r2SCAN gives Ca2Rh2Hg (space group No. 71) a density ρ of 7.528 g/cm^3, a mean NN distance of 2.737 Å, a unit-cell edge length a of 4.448 Å, a cell length b of 5.688 Å, a c of 8.484 Å and a Hg-site bond length averaged over the 4 nearest neighbours of 2.731 Å.

r2SCAN gives Mg6TiNb2Pb3 (space group No. 12) a density ρ of 6.788 g/cm^3, a mean NN distance of 3.020 Å, a unit-cell edge length a of 10.71 Å, a cell length b of 6.078 Å, a c of 7.529 Å and a lattice angle β of the conventional cell of 91.13 °.

r2SCAN gives SrCuF4 (space group No. 140) a density ρ of 4.447 g/cm^3, a mean NN distance of 1.990 Å, a unit-cell edge length a of 5.660 Å, a c of 10.59 Å and an average bond length from Cu to its 4 closest atoms of 1.890 Å. In the lab, SrCuF4 (I4/mcm) shows a = 5.643, c = 10.672 Å (KBrF4 type).

r2SCAN gives Pb2HgSnSe4 (space group No. 10) a density ρ of 7.968 g/cm^3, a mean NN distance of 2.976 Å, a unit-cell edge length a of 7.378 Å, a cell length b of 4.260 Å, a c of 7.407 Å and a lattice angle β of the conventional cell of 110.0 °.

r2SCAN predicts that In2AlGaB2N6 (space group No. 1) has a density ρ of 5.360 g/cm^3, a mean NN distance of 1.633 Å, a unit-cell edge length a of 5.238 Å, a cell length b of 5.302 Å, a c of 5.564 Å and a mean distance between the N site and its first-shell neighbors of 1.821 Å.

r2SCAN gives Ti2WAl5 (space group No. 25) a density ρ of 5.542 g/cm^3, a mean NN distance of 2.707 Å, a unit-cell edge length a of 3.845 Å, a cell length b of 4.069 Å, a c of 7.937 Å and a W-site bond length averaged over the 12 nearest neighbours of 2.782 Å.

rVV10 gives CoZnI3Br (space group No. 1) a density ρ of 4.607 g/cm^3, a mean NN distance of 2.537 Å, a unit-cell edge length a of 5.790 Å, a cell length b of 6.453 Å, a c of 7.100 Å and a Co-site bond length averaged over the 4 nearest neighbours of 2.571 Å.

PBEsol predicts that gadolinium vanadate (space group No. 125) has a density ρ of 6.357 g/cm^3, a mean NN distance of 1.839 Å, a unit-cell edge length a of 5.479 Å, a c of 4.736 Å and a V-site bond length averaged over the 6 nearest neighbours of 2.085 Å. In experiments on GdVO4 (zircon, I41/amd), the density is 5.48 g/cm³ (single crystal).